First-principles data

compound	symmetry	system	method	remark	result
a-InGaZnO (In:Ga:Zn = 10:1:1)	-	O atom (bonded to 2 In and 1 Ga; 3.10 Å from the defect) at interstitial H (charge -1; as H on metal; nearest metals In at 1.8 Å, Ga at 2.3 Å, In at 2.9 Å, In at 2.9 Å and In at 3.7 Å)	LAK on r2SCAN geometries	such values missed their lab check; a learned potential made the glass; usually not the lowest form at this charge	¹⁷O quadrupolar coupling constant C_Q 4.84 MHz
cubic Y2O3	Ia-3	Ge on Y's site next to interstitial H, charge +1, spin 1/2, on the Y site with 6 O at a mean 2.28 Å, about C1 symmetry, nucleus: O with 3 Y at 2.23 to 2.25 Å, 2.59 Å from the atom with the most spin	HSE06	this charge is never the stable one	¹⁷O A-tensor eigenvalue of smallest magnitude -24.8 MHz; ¹⁷O A-tensor eigenvalue of intermediate magnitude -24.9 MHz; largest-magnitude principal value of the ¹⁷O hyperfine tensor -61.1 MHz; core contribution to the ¹⁷O Fermi contact term 9.85 MHz
hexagonal wurtzite Zn0.67Mg0.33O with 4.17% anion-site Se doping	-	zero external stress, single Zn32Mg16O46Se2 SQS cell, concerted ferroelectric switching via layered hexagonal geometry	HSE06 on r2SCAN+rVV10 geometries	-	calculated band gap (at the transition state) 2.62 eV
bare CoO(100)	-	reaction Co* + NbCl5(g) → [1 Nb in Co's place, with 3 Cl adsorbed]* + CoCl2(g) at a top Co atom (originally bonded to 5 O), 1.42 nm² cell	rev-vdW-DF2//r2SCAN+rVV10	not checked against measurements; its electronic state is in doubt	conversion reaction energy -2.76 eV
reaction TaBr* → Ta* + Br* on Al-terminated Al3Ta(110) precovered with 6.5 Al per nm²	-	supercell area of 1.4 nm²	harmonic transition-state theory on r2SCAN+rVV10//rev-vdW-DF2	the same calculation in rev-vdW-DF2 missed its lab check on clean surfaces' barriers; an adsorbed state may be short-lived; the barrier may be too high, as the path starts above the reactants' lowest state; the surface itself rearranges	300 °C reverse rate constant per site at unit coverages, log10(k/s⁻¹) 10.1
InSb:Se (F-43m, N_Se = 4.5×10²⁰ cm⁻³, 3.12% of Sb sites)	-	periodic doping, neutral charge state, lattice vectors held at pristine r2SCAN+rVV10 values, SOC off	TASK on r2SCAN geometries	the same calculation in HSE06 missed its lab check; the sampled k-points may miss some valleys	blue shift of the absorption edge of the undoped host at the same electron concentration in jellium 1.076 eV; conductivity effective mass of the undoped host with an equal electron concentration in jellium 0.191 m0; bare plasma energy of the jellium-doped host at the same electron density 1.80 eV
a 5-atom Rh cluster on α-cristobalite SiO2(101) with 4.9 NH2 per nm²	-	unreacted with the surface	r2SCAN+rVV10	this method missed its lab check; may include a change of the surface itself; the surface is metastable, as it has a lower form; the flat form isn't level	energy of the heaped or upright form relative to the flat-lying form -0.91 eV
RuAl (CsCl prototype) with Al replaced by Ru at the Σ5 [001](210) STGB	-	0.84 solute atoms/nm²	r2SCAN	the functionals differ on the solute's moment	magnetic moment of the Ru impurity 0.78 μB
one Re atom on free-standing monolayer 1H-TaS2 with O in place of one S of the upper face	-	where it lands from below	rev-vdW-DF2	the same calculation in r2SCAN+rVV10 missed its lab check	Δz from the sheet mid-plane (positive upward) -1.67 Å
OH⁻ attack on SiH(SiH3)F-H (a cluster representing silicon) with Si–H cleavage in water	-	1 M etchant, 3 more waters treated explicitly, associative channel	r2SCAN-D4/SMD//B3LYP-D4	this method missed its lab check; in ωB97M-V/SMD it lies below a neighboring minimum, so is no barrier from that side	ΔG‡ for H transfer via TS3 measured from the separated reactants at 25 °C 1.6 kJ/mol
CH3N adsorbed on Al-terminated D023-ZrAl3(110)	-	-	RPBE//rev-vdW-DF2	the same calculation in rev-vdW-DF2 missed its lab check	E_form (ref. CH4(g), NH3(g), H2(g)) 0.68 eV
fluorine-on-oxygen substitutional defect in amorphous indium-gallium-zinc oxide (In:Ga:Zn molar ratio of 3:1:2)	-	on O site, pre-defect bond distances 1.95 Å to Ga and 2.08/2.19/2.27 Å to In	HSE06	a learned potential made the glass; not checked against measurements; one site in one model	Fermi level, counted upwards from the conduction band minimum, at which the ion takes two electrons and parts into a neutral O vacancy and a distant ion (charge +1) 0.01 eV
B4 zinc oxide	-	In-on-Zn substitution neighboring a Na-on-Zn substitution, charge 0, atom: O with 2 Zn at 1.95 Å, 1 In at 2.02 Å and 1 Na at 2.21 Å, 2.0 Å from the defect	r2SCAN	-	ground-state Bader charge of O -1.28 e; defect-induced change in the Bader charge on oxygen -0.01 e
α-gallium nitride	-	F-on-N substitution neighboring an In-on-Ga substitution, charge-state-specific ground-state geometry	r2SCAN	not checked against measurements	relaxation volume ΔV_rel of the 0 charge state 11.1 Å³; slope of the defect formation energy versus biaxial strain in the (001) plane (tensile positive) for charge state 0 -150 meV/%; dE_f/dε for uniaxial stress ∥ [100] (ε > 0 in tension, q = 0, min. over orientations) -81 meV/%; highest slope of formation energy vs. tensile strain among defect orientations, uniaxial stress along [100], charge 0 5 meV/%
the aqueous cleavage of the Si-O bond of Si(OH)2-O in the ring Si(OH)2O(SiH2O) (a cluster model of strained SiO2) by HF with HCl	-	3 further explicit waters, etchant at 1 mol/L, its parts already together, associative path	LC-ωPBE-D3(BJ)/SMD//B3LYP-D4	this method missed its lab check; no saddle was found, so a constrained structure stands in for it; in ωB97M-V/SMD it lies below a neighboring minimum, so is no barrier from that side	G(TS2) − G(separated reactants) for Si–O bond breaking with H transfer at 25 °C -22.7 kJ/mol
amorphous In-Ga oxide (In:Ga = 3:1)	-	In atom (bonded to 6 O; 3.92 Å from the defect) at an O vacancy (charge +2; the missing O was bonded to 4 In; nearest metals In at 2.5 Å, In at 2.6 Å, In at 2.7 Å, In at 2.8 Å and Ga at 2.9 Å)	HSE06 on r2SCAN geometries	such values missed their lab check, which had only other elements; a learned potential made the glass	C_Q (e²qQ/h) of ¹¹⁵In 167 MHz
a shorted capacitor of polar (Pca21) Hf0.5Zr0.5O2 (111) between Rh(111) electrodes	-	6 cation planes thick, ordered alloy, fcc Rh strained to fit the film, abrupt single-domain model, polarization counted from cubic fluorite, with 1/2 O removed and 1/2 N added for each outermost cation at its top interface	PBEsol with a finer k-mesh on r2SCAN+rVV10 geometries	not checked against measurements	energy asymmetry between the polar states, E(Pup) − E(P_down) -0.04 J/m²
rhombohedral barium titanate	R3m, #160	Er-on-Ba substitution	DD-RSH-CAM	this method missed its lab check; 4f levels left out	charge-state transition level (+/0) referenced to the VBM 3.90 eV; charge-state transition level (+/0) under the CBM 1.29 eV
Ta_1 on W(211)	-	-	RPBE	the same calculation in r2SCAN+rVV10 missed its lab check on metal adatoms	Eb of the adatom relative to the free atom (negative = bound) -7.275 eV
monolayer MoTe2 with an adsorbed Nb_6 cluster	-	most stable isomer lying flat on the surface	r2SCAN+rVV10	the flat form isn't level	shortest Nb-Nb distance in the cluster 2.19 Å; nearest-neighbor distance to a surface Te atom 2.70 Å; cluster net charge from Bader analysis 1.37 e; Hirshfeld-partitioned net spin moment on the supported cluster 1.0 μB; adhesion energy from a single-point free-cluster reference at the supported geometry (positive if bound) 5.37 eV
atomic H on the (100) facet of CoSi with mixed Co/Si termination in the presence of 1.9 Cp ligands per square nanometre	-	supercell area of 1.56 nm²	rev-vdW-DF2	-	sum of net atomic Bader charges over the adsorbate -0.22 e; adsorbate-induced work function change 0.07 eV; maximum harmonic vibrational wavenumber of the adsorbate 1819 cm-1
indium phosphide (InP)	F-43m, #216	ordered alloy with beryllium at a site fraction x = 1/8 on the indium sublattice, F-43m In7BeP8 cell, zero net charge, [111] tensile loading, transverse and shear stresses relaxed	r2SCAN	on a k-mesh that may miss the band edges	calculated Eg at a tensile strain of 20% (highest filled to lowest empty state, 0 if the impurity supplies carriers) 0.00 eV; calculated Eg at a tensile strain of 20.6% (highest filled to lowest empty state, 0 if the impurity supplies carriers) 0.00 eV; calculated Eg at a tensile strain of 21.2% (highest filled to lowest empty state, 0 if the impurity supplies carriers) 0.00 eV; calculated Eg at a tensile strain of 22.5% (highest filled to lowest empty state, 0 if the impurity supplies carriers) 0.00 eV
antipolar orthorhombic (Pbca) HfO2 with Ti on 6.25% of the cation sites	-	clamped to the polar phase's (001) plane at 0% biaxial strain, in its own lowest orientation, one quasi-random Hf30Ti2O64 cell	r2SCAN+rVV10	not checked against measurements	energy relative to the polar o-phase (Pca2_1) film -15.4 meV per formula unit
RhCl3 on CH3/Rh(111) at a precoverage of 7.0 CH3/nm²	-	supercell area of 1.01 nm²	r2SCAN+rVV10//rev-vdW-DF2	the same calculation in rev-vdW-DF2 missed its lab check on clean surfaces; the slab's lower magnetic state isn't used	chemisorption or physisorption energy (negative if bound) -3.86 eV
clean (001)-oriented C54 TiSi2 surface	-	surface Ti atom (bonded to 8 Si, and to N of the adsorbate; 0.2 Å above the adsorbate-free surface's top heavy atom; one of 2 alike) beside intact adsorbed Hf(NEtMe)4, surface coverage 0.64 nm⁻²	RPBE ΔSCF on r2SCAN+rVV10 geometries	its lab check passed, but had no case like this; the thin slab distorts; the surface is metastable, as it has a lower form	Ti 2p3/2 CLS relative to the substrate component 0.77 eV
shorted capacitor of polar (Pca21) Hf0.5Zr0.5O2 (001) on Ti-ended TiN(111) and under RuAl(110)	-	8 cation planes thick, ordered alloy, rock-salt TiN and CsCl-type RuAl strained to fit the film, abrupt single-domain model, polarization counted from cubic fluorite, at the bottom electrode	LDA on r2SCAN+rVV10 geometries	the same calculation in r2SCAN+rVV10 missed its lab check; includes any change in the interface's bonding	change in electron Schottky barrier height on polarization reversal (P away from minus toward the electrode) 0.54 eV
a-InGaZnO (In:Ga:Zn = 1:1:4)	-	Zn atom (bonded to 4 O; 3.26 Å from the defect) at an O vacancy holding one H (charge +1; as H on metal; the missing O was bonded to 2 In and 2 Zn; nearest metals In at 1.9 Å, Zn at 2.0 Å, Zn at 2.2 Å, In at 3.0 Å and Ga at 3.0 Å)	LAK on r2SCAN geometries	such values missed their lab check; a learned potential made the glass	C_Q (e²qQ/h) of ⁶⁷Zn 39.5 MHz
amorphous In-Ga-O with In:Ga = 2:1	-	In atom (with a share of the trapped electrons; neighbours O at 2.12, 2.16, 2.24 and 2.29 Å; nearest metal In at 3.07 Å; 1.69 Å from the defect) at an O vacancy (charge 0; the missing O was bonded to 4 In; nearest metals In at 1.7 Å, In at 1.9 Å, In at 2.3 Å, In at 2.4 Å and Ga at 3.5 Å)	LAK ΔSCF on r2SCAN geometries	not checked against measurements; a learned potential made the glass; it may ionize in a larger cell	In 3d core-level shift (CLS) from the mean In binding energy in the pristine film -0.14 eV
amorphous In-Ga-O with In:Ga = 1:2	-	O atom (neighbours Ga at 1.95 Å (which has 5 O), Ga at 1.99 Å (5 O), In at 2.15 Å (5 O), In at 2.49 Å (5 O); 2.69 Å from the defect) at an O vacancy holding one H (charge +1; as H on metal; the missing O was bonded to 3 In and 1 Ga; nearest metals Ga at 1.9 Å, In at 2.1 Å, In at 2.3 Å, In at 2.7 Å and In at 3.6 Å)	r2SCAN	not checked against measurements; a learned potential made the glass; without the cell's charged background, about 0.2 eV higher per unit of positive charge; with the core hole its sign may differ	initial-state ΔBE(O 1s) vs. the O mean in the defect-free film 0.48 eV; O 1s binding energy shift without final-state effects, relative to the same atom in the absence of the defect 0.39 eV
the reaction CH2OH* → CH2* + OH* on Al-terminated NiAl(100)	-	-	RPBE//rev-vdW-DF2	-	barrier height from the adsorbed reactant to the transition state 0.50 eV
SnO2 (amorphous)	-	reaction Sn-O + NH3 → Sn-NH2 + H-O of one molecule with one Sn-O bond, a single typical 2.06 Å bond between the attacked Sn (bound to 5 O) and the leaving O (bound to 3 Sn, angles to the bond 119° and 131°)	PBE0-D3(BJ) on r2SCAN+rVV10 geometries	barely checked against measurements; a learned potential made the glass; other bonds change too; probably about 0.2 eV too low, to judge by coupled cluster on molecules; the search is unsure in glasses with a metal	energy of the transition state with respect to the separated reactants (free molecule and glass) 2.59 eV; barrier height from the molecule's lowest-energy configuration adjacent to the bond 0.78 eV
2H-aluminum nitride	-	Sc-on-Al substitution neighboring a Ti-on-Al substitution, charge 0, spin 1/2, about Cs symmetry, nucleus: Al with 4 N at 1.88 to 1.91 Å, 2.98 Å from the atom with the most spin, mean of 2 alike	r2SCAN on HSE06 geometries	the isotropic part lacks core polarization	isotropic hyperfine parameter a for ²⁷Al 3.68 MHz; ²⁷Al anisotropic hyperfine constant b (A∥ = a + 2b) 0.55 MHz